Manganese replacing magnesium (14-fold site) in CuAu5Mg4 (space group P4/mmm) (25% Mn-doped) was studied in PBEsol+DMFT, where its largest lasting moment of a d shell in the paramagnet equals 3.887 μB and its largest instantaneous moment of a d shell equals 3.971 μB.

Within PBEsol+DMFT, Rh4Co (space group I4/mmm) is found to have a largest lasting moment of a d shell in the paramagnet of 0.929 μB, a largest instantaneous moment of a d shell of 1.732 μB and a mass enhancement of the quasiparticles of 1.703.